According to rev-vdW-DF2, the reaction RhCp(CO)2* → Rh(cyclo[CCHCHCHCH])(CO)2* + H* on Rh(211) precovered with 7.3 CO per nm² (1.78 nm² cell) (remark: the barrier may be too high, as the path starts above the reactants' lowest state) has a C-H distance in the transition state (breaking bond) of 1.59 Å, a magnitude of the transition state's imaginary frequency (rigid slab) of 722 cm-1, a net Bader charge on the adsorbate in the transition state of -0.04 e and a zero-point correction to the forward barrier of -0.13 eV.